Computed values

r2SCAN run on alpha-Al2O3 [R-3c], P on Al's site, charge +2, atom: O with 1 P at 1.69 Å and 3 Al at 1.96 to 2.24 Å, 1.7 Å from the defect finished: O Bader charge q (ground state) = -1.60 e, Δq_Bader(O) relative to the pristine bulk = 0.07 e
r2SCAN on r2SCAN+rVV10 geometries run on SiO2(101) (α-cristobalite, single SiOH: 4.9 nm⁻²), O atom (in C2H6InO3; bonded to C and O) of the adsorbed product of the step O-InMe2* + O3 → O-InMe(CH2-OOOH)* (earlier: InMe3 binds at O-H and loses Me as CH4), adsorbed at a surface density of 0.61 × 10¹⁴ per cm² (remark: the product may have lower forms) finished: ground-state q_Bader(O) = -0.54 e, Bader charge of O with the core hole (hole charge included) = -0.30 e, extra electrons in the adsorbate's Bader volumes with the core hole relative to the ground state (overestimate of charge transfer) = 0.12
r2SCAN on r2SCAN+rVV10 geometries run on hydroxylated monoclinic HfO2(-111), with 2.3 terminal OH and 2.3 bridging OH per nm², surface O atom (bonded to 2 H and Hf; donating an H bond to Cl; 0.4 Å above the adsorbate-free surface's top heavy atom) beside intact adsorbed TaCl5, coverage 0.76 per nm² (remark: a bond of the surface opens) finished: ground-state q_Bader(O) = -1.30 e, Bader charge of O with the core hole (hole charge included) = -0.89 e